r²SCAN-L gives ordered ZnSiPSb0.5As0.5 (No. 5) a calculated VBM–CBM gap of 1.12 eV.
HSE06 gives intermetallic HfMn4Zn (No. 216) a calculated VBM–CBM gap of 0.00 eV.
MS2 gives rhombohedral LaCuO3 (-1.2% uniaxial strain along [11-20]) a calculated VBM–CBM gap of 0.00 eV.
r²SCAN-L predicts that Ba2TlTaO6 (barium thallium tantalum oxide) (No. 225) (on the lattice of Ra2TlTaO6) has a calculated VBM–CBM gap of 2.28 eV.